First-principles data

ordered Hf$_{0.75}$Ti$_{0.25}$Rh in P4/mmm was studied in r2SCAN, where its absorptive part of the interband relative permittivity at 3 eV equals 13 and its absorptive part of the interband relative permittivity at 5 eV equals 13.
Within r2SCAN, Sc$_2$AgGa$_2$ in C2/m is found to have an absorptive part of the interband relative permittivity at 0.5 eV of 76, an absorptive part of the interband relative permittivity at 0.75 eV of 46, an absorptive part of the interband relative permittivity at 1 eV of 33, an absorptive part of the interband relative permittivity at 1.25 eV of 30, an absorptive part of the interband relative permittivity at 1.5 eV of 20 and an absorptive part of the interband relative permittivity at 2 eV of 13.
Within r2SCAN, BaIrP in P2$_1$3 is found to have an absorptive part of the interband relative permittivity at 3 eV of 12 and an absorptive part of the interband relative permittivity at 5 eV of 5.9.
Within r2SCAN, V$_2$Ni$_9$Pt in P4/mmm is found to have an absorptive part of the interband relative permittivity at 0.5 eV of 84, an absorptive part of the interband relative permittivity at 0.75 eV of 105, an absorptive part of the interband relative permittivity at 1 eV of 90, an absorptive part of the interband relative permittivity at 1.25 eV of 58, an absorptive part of the interband relative permittivity at 1.5 eV of 50 and an absorptive part of the interband relative permittivity at 2 eV of 41.